DFT results

Compound & Case & Method & Remark & Log10 of the net rate per site in s⁻¹, ignoring competing reactions (150 °C) & Log10 of the net rate per site in s⁻¹, ignoring competing reactions (250 °C) & Log10 of the net rate per site in s⁻¹, ignoring competing reactions (350 °C) \\
\hline
amorphous SiO2 with 4.1 OH per nm² & reaction O-H* + HfCp(NMe2)3 → O-Hf(C5H5)(NMe2)2* + HNMe2 (HfCp(NMe2)3 = (cyclopentadienyl)tris(dimethylamido)hafnium) at a full inhibitor layer of pivalic acid (bound by tBuCOOH + OH* → C5H9O2* + H2O; 2.8 per nm²), 1.45 nm² cell, gas at 10 Pa & transition-state theory on optB88-vdW//r²SCAN+rVV10 & not checked against measurements; a spectator ligand has slipped on or left its metal; one patch of a glass that a learned potential made; the slab has a lower form; with estimated vibrations & -8.9 & -8.4 & -8.0 \\